tin platinum telluride (SnPt2Te6), freestanding sheet
functional: HSE06
ionization potential (IP): 5.11 eV